Within r2SCAN meta-GGA, the (1 0 2) surface plane of famatinite-type Ga₀.₇₅Al₀.₂₅As is found to have a surface formation energy of 0.75 J/m².
Within r2SCAN meta-GGA, the (101̄3) surface plane of Laves phase Mg₂Cu₃Si is found to have a surface formation energy of 1.40 J/m².
The (0 0 1) surface plane of monoclinic La3 Pt4 Zn7 [C2/m, #12] was studied in r2SCAN meta-GGA, where its surface formation energy equals 0.90 J/m².
The (101̄0) surface plane of hexagonal In1 N2 Zr3 [P6₃/mmc, #194] was studied in DFT (PBEsol), where its surface formation energy equals 1.67 J/m².
The (0 2 1) surface plane of orthorhombic Ag1 La1 Si2 [Cmcm, #63] was studied in r2SCAN meta-GGA, where its surface formation energy equals 1.08 J/m².
Within r2SCAN meta-GGA, the (0 0 1) surface plane of tetragonal N4 Nb1 Zr4 [I4/m, #87] is found to have a surface formation energy of 1.67 J/m².
The (011̄2) surface plane of rhombohedral Al1 Zn4 [R3̄m, #166] was studied in r2SCAN meta-GGA, where its surface formation energy equals 0.72 J/m².
Within r2SCAN meta-GGA, the (2 1 1̄) surface plane of triclinic Hf11 N12 [P1̄, #2] is found to have a surface formation energy of 1.67 J/m².
Within r2SCAN meta-GGA, the (1 1 2) surface plane of orthorhombic iron phosphate (FePO₄) [Cmcm, #63] is found to have a surface formation energy of 0.53 J/m².
The (1 1 1) surface plane of orthorhombic Ge1 Hf1 Ti2 [Cmcm, #63] was studied in r2SCAN meta-GGA, where its surface formation energy equals 2.05 J/m².
The (0 2 1) surface plane of orthorhombic C1 Hf1 Ta2 [Cmmm, #65] was studied in r2SCAN+rVV10, where its surface formation energy equals 3.00 J/m².
The (3 3 1) surface plane of cubic Ag1 Bi1 Cl6 K2 [Fm3̄m, #225] was studied in r2SCAN+rVV10 (remark: perhaps lowered by a distortion), where its surface formation energy equals 0.22 J/m².
The (102) surface of ScTiGe4 [Amm2] was studied in r2SCAN+rVV10, where its surface formation energy equals 1.32 J/m².
Within r2SCAN+rVV10, the (2 0 1̄) surface plane of monoclinic Ga3 N20 O56 V1 [C2, #5] is found to have a surface formation energy of 0.17 J/m².
Within RPBE, the (3 1 1) surface plane of cubic B6 Ni20 Sn3 [Fm3̄m, #225] (non-spin-polarized) is found to have a surface formation energy of 1.65 J/m².
Within DFT (PBEsol), the (2 1 1) surface plane of cubic Pt1 Sb1 Ti6 [Pm3̄, #200] is found to have a surface formation energy of 2.08 J/m².
Within r2SCAN meta-GGA, the (101̄0) surface plane of trigonal C4 O2 Zr9 [P3̄c1, #165] is found to have a surface formation energy of 2.02 J/m².
Within r2SCAN+rVV10, the (0 2 1) surface plane of α-lead dioxide is found to have a surface formation energy of 1.25 J/m².
The (1 1 2) surface plane of tetragonal ordered BeSn₀.₅Ge₀.₅P₂ [I4̄, #82] was studied in r2SCAN meta-GGA (remark: may be polar), where its surface formation energy equals 1.12 J/m².
Within r2SCAN meta-GGA, the (1 1 0) surface plane of cubic Ni3 O8 Sb1 Zn2 [P4₃32, #212] is found to have a surface formation energy of 1.50 J/m².
Within r2SCAN+rVV10, the (1 0 1) surface plane of tetragonal Cl1 Cu2 Se1 [I4̄2d, #122] (remark: perhaps lowered by a distortion) is found to have a surface formation energy of 0.42 J/m².
Within r2SCAN meta-GGA, the (0 0 1) surface plane of triclinic Ag1 Mg4 O16 Ti5 [P1, #1] (remark: may be polar) is found to have a surface formation energy of 0.89 J/m².
The (0 1 1) surface plane of triclinic La1 Mo6 S4 Se4 [P1, #1] was studied in r2SCAN meta-GGA, where its surface formation energy equals 0.59 J/m².
Within r2SCAN meta-GGA, the (1 1 0) surface plane of tetragonal B2 Ge4 Ni9 [I4̄2m, #121] (alternative slab cut, spin polarization off) is found to have a surface formation energy of 1.50 J/m².
Within r2SCAN meta-GGA, the (1 1 1̄) surface plane of monoclinic Pt7 Rh16 Y1 [Cm, #8] is found to have a surface formation energy of 2.19 J/m².
Within r2SCAN+rVV10, the (2 0 1̄) surface plane of monoclinic C1 I5 Y4 [C2/m, #12] is found to have a surface formation energy of 0.32 J/m².
The (2 2 1) surface plane of cubic Mn1 V1 [Pm3̄m, #221] was studied in r2SCAN meta-GGA, where its surface formation energy equals 2.52 J/m².
Within r2SCAN+rVV10, the (101̄0) surface plane of trigonal Mg4 O9 Sb2 [P3̄c1, #165] is found to have a surface formation energy of 1.68 J/m².
The (010) surface of Ca8Ta11NbO38 [P2] was studied in r2SCAN meta-GGA, where its surface formation energy equals 1.00 J/m².
The (100) surface of Hf2Ti3Si4 [P41212] was studied in r2SCAN meta-GGA, where its surface formation energy equals 2.32 J/m².
The (1 1 1) surface plane of tetragonal Be2 Ga1 Hf2 [P4/mbm, #127] was studied in r2SCAN meta-GGA, where its surface formation energy equals 2.39 J/m².
The (0 0 1) surface plane of orthorhombic Al1 Co2 Sc2 [Immm, #71] was studied in r2SCAN meta-GGA, where its surface formation energy equals 1.52 J/m².